Computed values

| Crystal | Space group | System | experimental value | Functional | Remark | Result |
|---|---|---|---|---|---|---|
| cubic NiO | Fm-3m | (001) face, d_slab = 10.2 Å | - | PET-OMAD-S (machine-learned potential) | - | surface energy 0.45 J/m² |
| ZnGeN2 | R3m | (11-20) surface, 9.7 Å film | bulk ZnGeN2 (orthorhombic, Pna21): band gap 3.3 eV (direct) | PBE | - | theoretical bandgap 0.30 eV |
| alpha-Sc | - | (0001) face, d_slab = 7.6 Å | - | PBE | doubtful: it includes the strain energy of another functional's geometry | surface energy 1.27 J/m² |
| cubic Ti4PdPt3Ge4 | P-43m | neutral Pd antisite on the Ge site, 24-atom supercell, elemental reference states | - | SevenNet-l3i5 (machine-learned potential) | - | formation energy 0.96 eV |
| cubic CsRbCd2F6 | Fm-3m | - | - | LDA | - | electron band mass 0.40 m0 |
| Li3BaGaTe4 | P-43m | - | - | PBEsol | - | a 6.639 angstrom |
| 15R-ZnS | R3m | (11-20) face, d_slab = 5.7 Å | ZnS (phase not stated): ionisation energy 7.5 eV (photothreshold) | PBEsol | - | E_vac − E_VBM 6.13 eV |
| ZrTaC2 | P4/mmm | (110) surface, 6.9 Å film | - | PW91 | doubtful: it includes the strain energy of another functional's geometry | surface energy 1.41 J/m² |
| TiPt2TeSSe4 | - | 2D sheet | - | PBE | - | E_vac − E_VBM 4.72 eV |
| monoclinic PbMg2Br6 | Cm | - | - | PBE+D3(BJ) | - | volume 29.0 Å³ per atom |
| Na5Li3HfO6 | R3 | - | - | PBEsol | doubtful | hole conductivity effective mass (directional harmonic mean) 3.464 m0 |
| rutile VO2 | P42/mnm | (100) surface, 4.5 Å film | VO2 (P21/c): work function 4.81 eV | PBEsol | - | vacuum work function 5.45 eV |
| orthorhombic In2AlAs3 | Imm2 | (010) face, d_slab = 12.6 Å | - | HSE06@PBE | - | theoretical minimum direct band gap 1.575 eV |
| half-Heusler TaFeSb | F-43m | (110) face, d_slab = 10.4 Å | - | PET-OMat-S (machine-learned potential) | - | surface energy 1.85 J/m² |
| zinc-blende GaBi | F-43m | S substituting for Bi, 1 in 16 | - | r2SCAN | - | substitution energy -0.30 eV |
| rhombohedral In2Al3As5 | R3m | (11-20) face, d_slab = 6.2 Å | - | PBE | doubtful: it includes the strain energy of another functional's geometry | surface energy 0.62 J/m² |